{"compound": "Cu", "space_group": "Fm-3m", "system": "solute Sb on the (100) surface, unreconstructed, with the step along [011], on the vicinal (9 -1 1) surface with terraces 11.4 Å wide, one Sb per 7.6 Å of step, with Sb attached to the step as an adatom", "method": "DFT (PBEsol)", "height h above the ideal (unrelaxed) step edge [Å]": 0.15, "Δx from the unrelaxed step edge (+x towards the lower terrace) [Å]": 2.54, "nearest Sb–Cu separation [Å]": 2.61}
{"compound": "cubic titanium nitride (TiN)", "space_group": "Fm-3m, #225", "system": "atomic carbon adsorbed on the (100) surface, bulk-terminated (501) vicinal surface with [010] steps and 10.5 Å wide terraces, C in a step site with 8.4 Å of step per C, coordinated to 1 N and 1 Ti of the step edge", "method": "DFT (PBEsol)", "height h above the ideal (unrelaxed) step edge [Å]": 0.49, "Δx from the unrelaxed step edge (+x towards the lower terrace) [Å]": 0.17, "nearest C–N separation [Å]": 1.25}
{"compound": "cubic tungsten (W)", "space_group": "Im-3m, #229", "system": "atomic oxygen adsorbed on the (110) surface, bulk-terminated stepped (5 4 -1) surface, step edge along [1-11], terrace width 11.6 Å, one O per 8.2 Å of step length, step site coordinated to 2 W on the terrace and 1 W at the step edge", "method": "DFT (PBEsol)", "height h above the ideal (unrelaxed) step edge [Å]": 1.14, "Δx from the unrelaxed step edge (+x towards the lower terrace) [Å]": -1.73, "nearest O–W separation [Å]": 2.04}
{"compound": "cubic ruthenium aluminide (RuAl)", "space_group": "Pm-3m, #221", "system": "atomic nitrogen adsorbed on the (110) surface, unreconstructed vicinal (5 4 -1) surface, steps along [1-11], terrace width 10.9 Å, one N per 10.3 Å of step length, N at a step site coordinated to 1 terrace and 1 step-foot Ru atoms", "method": "DFT (PBEsol)", "height h above the ideal (unrelaxed) step edge [Å]": -1.03, "Δx from the unrelaxed step edge (+x towards the lower terrace) [Å]": 2.94, "nearest N–Ru separation [Å]": 1.82}
{"compound": "Co", "space_group": "Fm-3m", "system": "solute Al on the (111) surface, unreconstructed, with the B step (close-packed, with a triangular microfacet), on the vicinal (332) surface with terraces 11.3 Å wide, one Al per 7.3 Å of step, with Al in place of a top-layer Co atom at the step's foot", "method": "DFT (PBEsol)", "height h above the ideal (unrelaxed) step edge [Å]": -1.94, "Δx from the unrelaxed step edge (+x towards the lower terrace) [Å]": 0.78, "nearest Al–Co separation [Å]": 2.45}
{"compound": "Ru", "space_group": "P63/mmc", "system": "adsorbed atomic B on the (0001) surface, unreconstructed, with the A step (close-packed, with a square microfacet), on the vicinal (01-19) surface with terraces 10.5 Å wide on average, between A and B steps in turn, one B per 8.1 Å of step, with B at the step, in an hcp hollow, bonded to 1 Ru of the terrace and 2 Ru of the step's edge", "method": "DFT (PBEsol)", "height h above the ideal (unrelaxed) step edge [Å]": 1.02, "Δx from the unrelaxed step edge (+x towards the lower terrace) [Å]": -0.72, "nearest B–Ru separation [Å]": 2.00}